Simulation summary

Task: estimate the HSEsol result for monoclinic Tl3Cu3Ta2S8 [C2].
Answer: calculated least direct gap 3.00 eV, density 6.02 g/cm³ and energy above competing phases -5 meV/atom

Task: estimate the DFT-r2SCAN result for MgHfO3 [R-3].
Answer: energy of formation -3.4 eV per atom

Task: estimate the r²SCAN+rVV10 result for the (10-10) surface of hexagonal Zr6MnBi2 [P-62m].
Answer: work function 3.8 eV

Task: estimate the DFT-r2SCAN result for Zr6N2H [Pnnm].
Answer: volume 16 Å³ per atom